Computed values

C6H6BIO2 (space group P-1, No. 2) by r2SCAN+D3(BJ) -> CBM effective mass 1.76 mₑ
MgSiO3 (magnesium metasilicate) (space group P2_1/c, No. 14), under biaxial strain of +3% in the (100) plane, other dimensions fixed by r²SCAN -> CBM effective mass 0.44 mₑ